{"compound": "LiGaSe2", "space_group": "P3m1", "method": "DFT (LDA)", "formation energy per atom [eV/atom]": -0.78}